First-principles data

Compound; Symmetry; System; Functional; Remark; Result; expt.
α-alumina; -; oxygen-site phosphorus (P_O), net spin moment: 0 μB for charge +5, 1 μB for charge +4; DFT-HSE06; "it has rearranged away from the named sites; an unsure charge correction; such values missed their lab check"; "lattice relaxation energy in charge state +5, starting from the relaxed structure of charge state +4 1.37 eV; Huang–Rhys factor in charge state +5, starting from the geometry of charge state +4 21; effective harmonic phonon energy of the q = +5 potential energy curve in the +5/+4 configuration coordinate diagram 56 meV; lattice relaxation energy in charge state +4, starting from the relaxed structure of charge state +5 1.31 eV; Huang–Rhys factor in charge state +4, starting from the geometry of charge state +5 19; effective harmonic phonon energy of the q = +4 potential energy curve in the +5/+4 configuration coordinate diagram 58 meV"; -
InGaZnO4 in the amorphous state; -; "O atom (bonded to 3 In and 1 Zn; 2.80 Å from the defect) at an O vacancy holding two H (charge 0; as two H on metals; the missing O was bonded to 2 In, 1 Ga and 1 Zn; nearest metals Ga at 2.1 Å, In at 2.2 Å, Zn at 2.3 Å, In at 2.5 Å and Zn at 3.2 Å)"; DFT-r2SCAN; "not checked against measurements; a learned potential made the glass; with the core hole its sign may differ"; "initial-state chemical shift of the O 1s binding energy from its mean in the defect-free film -0.04 eV; initial-state chemical shift of the O 1s XPS binding energy from the same atom's defect-free value -0.07 eV"; -
amorphous HfO2 with 6.7 OH groups/nm²; -; Si atom (bonded to 4 Cl, and to 2 O of the surface) of intact adsorbed SiCl4, adsorbate coverage of 0.84 per nm²; PBEsol ΔSCF on r²SCAN+rVV10 geometries; "not checked against measurements; one small patch, and a learned potential made the glass; at best metastable, as a reacted form is lower"; Si 2p3/2 binding energy shift relative to Si bonded to 4 Cl in gas-phase SiCl4 -2.55 eV; -
gas-phase reaction Al(CH3)3 + Si(OH)3(Si(OH)3) → Al(Si(OH)3)(CH3)2 + Si(OH)3(CH3); -; "second reactant: a molecular model of an oxygen vacancy, which is an Si-Si bond; surface modeled: silica"; PBE0-D3(BJ)//ωB97X-D3(BJ); "not checked against measurements; another of the model's groups binds in the highest saddle, which may lie too low"; singlet TS enthalpy at 298 K with respect to the isolated reactants (step 1 of 2) 22.6 kJ mol⁻¹; -
SiH3I* → SiH2I* + H* on C49 TiSi2(021) (Si-terminated, a < c < b setting); -; -; harmonic transition-state theory on RPBE//rev-vdW-DF2; "it probably has a faster way to split; further bonds break past the saddle"; "lg(k_rev/s⁻¹) at 300 °C, site-normalised, unit coverages 3.3; reactive sticking coefficient at 300 °C (log10) -7.7"; -
the reaction SiHCH3* → CH3* + SiH* on Ni(111); -; -; optB88-vdW//rev-vdW-DF2; the same calculation in rev-vdW-DF2 missed its lab check; barrier height from the adsorbed reactant to the transition state 1.00 eV; -
non-crystalline In–Ga–Zn oxide with [In]:[Ga]:[Zn] = 1:2:1; -; "O atom (bonded to 1 In, 1 Ga and 1 Zn; 2.60 Å from the defect) at an O vacancy holding two H (charge 0; as two H on metals; the missing O was bonded to 1 In, 2 Ga and 1 Zn; nearest metals Zn at 1.9 Å, Ga at 2.0 Å, In at 2.2 Å, Ga at 3.0 Å and Ga at 3.2 Å)"; HSE06 on r²SCAN geometries; "such values missed their lab check; a learned potential made the glass; includes a lasting rearrangement of the glass"; ¹⁷O quadrupolar coupling constant C_Q 5.29 MHz; -
F2 on the bare platinum (111) surface; -; coverage 0.94 per nm², reacted: split into 2 × F (on Pt), 1 F-F bond opened; r²SCAN+rVV10; this method missed its lab check; reactive chemisorption energy, gas-phase reference (negative = exothermic) -4.14 eV; -
Si–Ru pair (neutral atoms, isolated); -; lowest-lying state found, measured from the free-atom dissociation limit; scalar-relativistic CCSD(T); not checked against measurements; "interaction energy ΔE_int at 0.2 Å 11122.6 eV; interaction energy ΔE_int at 0.25 Å 6811.9 eV; interaction energy ΔE_int at 0.3 Å 4467.5 eV; interaction energy ΔE_int at 0.35 Å 3106.9 eV; interaction energy ΔE_int at 0.4 Å 2223.3 eV; interaction energy ΔE_int at 0.45 Å 1590.0 eV"; -
oxygen vacancy in an O-excess (1.8 nm⁻²) stack of amorphous SiO2 between W(110) electrodes; -; site in the amorphous SiO2 film with 2 Si bonds, 3.9 Å from the electrode's outermost plane at interface 1, 8.8×10¹³ cm⁻²; DFT-r2SCAN; "one site in one model; not checked against measurements"; "defect formation energy, EF set by the metal electrode, μ from the total energy of the O2 molecule 4.93 eV; O scavenging energy, site to electrode interstitial (negative if favorable) 5.34 eV; energy change on moving this site's O atom to the closer interface (negative if energetically favorable) 0.69 eV"; -
amorphous In-Ga-Zn oxide (In:Ga:Zn = 5:1:3); -; "O atom (bonded to 2 In and 1 Ga; 2.96 Å from the defect) at an O vacancy holding two H (charge +2; as one H on metal and a hydroxyl; the missing O was bonded to 3 In and 1 Zn; nearest metals In at 2.1 Å, In at 2.1 Å, In at 2.6 Å, Zn at 2.7 Å and In at 3.6 Å)"; DFT-r2SCAN; "not checked against measurements; a learned potential made the glass; includes a lasting rearrangement of the glass; without the cell's charged background, about 0.2 eV higher per unit of positive charge; with the core hole its sign may differ"; "initial-state chemical shift of the O 1s binding energy from its mean in the defect-free film -0.08 eV; initial-state chemical shift of the O 1s XPS binding energy from the same atom's defect-free value 0.03 eV"; -
NbSi2; P6222; interstitial Nb; DFT-PBEsol; not checked against measurements; effective defect formation energy in the stoichiometric compound at 300 °C 5.88 eV; -
Br/NiAl(110) with 13.0 Br atoms nm⁻² adsorbed on the originally clean surface; -; removal of one surface atom as Ni(g), 0.92 nm² slab cell; r²SCAN+rVV10; "not checked against measurements; a rebuilt layer, which a real surface needn't reach; an upper bound"; lowest removal energy found among the sites, with any ligands supplied by the surface 5.22 eV; -
macedonite (lead titanate); -; titanium-site molybdenum (Mo_Ti); r²SCAN with HSE06 band edges; "less sure for a partly filled d or f shell; the host's gap is unsure"; "(+2/+1) level relative to the valence band maximum 1.71 eV; (+2/+1) level's depth below the conduction band minimum 1.35 eV; (+1/0) level relative to the valence band maximum 2.39 eV; donor ionization energy (+1/0) 0.67 eV"; -
the reaction ZrCl4* → ZrCl3* + Cl* on Si-terminated ZrSi2(021) (axes c < a < b); -; -; optB88-vdW//rev-vdW-DF2; this method puts whole depositions too far uphill; reaction energy for separately adsorbed reactants and products -0.62 eV; -
diamond cubic silicon; Fd-3m; complex formed by the silicon self-interstitial and bismuth on a lattice site (Si_i–Bi_Si), Cs-symmetric defect, net charge -1; PBEsol at r²SCAN's lattice; further local modes may be missing; d_min(Si–Si) at the defect (cell of 64 lattice sites, single k-point) 2.269 Å; -
ZrC; Fm-3m; H migration by the interstitial mechanism, no tunneling; RPBE + harmonic transition-state theory on rescaled r²SCAN geometries and vibrations; "not checked against measurements; most of the impurity would be trapped at vacancies, so a measured diffusivity would be lower"; "log₁₀[D(100 °C)/(m² s⁻¹)] -14.1; log₁₀[D(400 °C)/(m² s⁻¹)] -10.9; log₁₀[D(800 °C)/(m² s⁻¹)] -9.4; activation energy for diffusion from the Arrhenius slope at 400 °C 0.54 eV; base-10 logarithm of the Arrhenius prefactor for diffusion in m²/s at 400 °C -6.9"; -
nickel monosilicide (NiSi); Pnma; silicon-site copper (Cu_Si), rich limits from the elemental reference phases or the onset of spontaneous vacancy formation, neglecting secondary compound phases; optB86b-vdW on r²SCAN geometries; not checked against measurements; "heat of solution of bulk copper at the Ni-rich limit 0.02 eV; heat of solution of bulk copper at the Si-rich limit 1.00 eV"; -
the product complex of the gas-phase protolysis Rh(acac)(cod) + N2H4 → Rh(NH2NH)(cod) + Hacac; -; "singlet; Hacac: acetylacetone (enol), acac: acetylacetonate, cod: 1,5-cyclooctadiene"; PW6B95-D3(BJ)//ωB97X-D3(BJ); not checked against measurements; enthalpy relative to the separated reactants at 298 K 62.4 kJ mol⁻¹; -
amorphous Ga-Zn oxide (Ga:Zn = 5:1); -; "O atom (neighbours Ga at 1.86 Å (which has 4 O), Ga at 1.89 Å (3 O), Ga at 1.90 Å (4 O); 2.96 Å from the defect) at an O vacancy (charge +1; the missing O was bonded to 2 Ga and 2 Zn; nearest metals Ga at 1.8 Å, Zn at 2.0 Å, Zn at 2.2 Å, Ga at 2.3 Å and Ga at 3.2 Å)"; HSE06 on r²SCAN geometries; "not checked against measurements; a learned potential made the glass; this form is never the stable one in HSE06"; "oxygen-17 isotropic hyperfine coupling (HFC) -67.7 MHz; ¹⁷O hyperfine coupling Axx (smallest-magnitude principal value) -58.7 MHz; principal ¹⁷O HFCC (middle in magnitude) -59.4 MHz; oxygen-17 principal hyperfine parameter A of largest magnitude -85.1 MHz"; -
gas-phase dissociation AlMe(OMe)2 → AlMe(OMe) + OCH3; -; -; PBE0-D3(BJ)//ωB97X-D3(BJ); not checked against measurements; bond dissociation energy (BDE) at 0 K 4.62 eV; -
CsCl-type ruthenium monosilicide; Pm-3m; -; optB88-vdW//rev-vdW-DF2 in VASP; -; ΔEf -0.48 eV per atom; RuSi (phase not stated): formation enthalpy = -67 kJ/mol (298 K)
amorphous TiO2 with 4.1 OH/nm²; -; "reaction EtOH → OEt* + H* (by O-H scission; EtOH = ethanol), in-plane cell area 1.46 nm²"; optB88-vdW//r²SCAN+rVV10; "not checked against measurements; one patch of a glass that a learned potential made"; reaction energy from the separated reactants to the adsorbed products -0.73 eV; -
hexagonal boron nitride; -; boron-site niobium (Nb_B); DFT-HSE06; "less sure for a partly filled d or f shell; the host's gap may be too narrow"; "(-1/-2) level relative to the valence band maximum 5.12 eV; (-1/-2) level's depth below the conduction band minimum 0.39 eV"; -